compound  symmetry  theory  result
La2CBr2  R-3m  r2SCAN+rVV10  in-plane (ab) electron effective mass 0.49 m_0
Sc4Np4O11  Pm  r2SCAN  electron effective mass along an axis tilted 15 degrees from [10−1] 0.67 m_0; electron effective mass along an axis tilted 13 degrees from [101] 2.8 m_0; conduction-band effective mass along b 14 m_0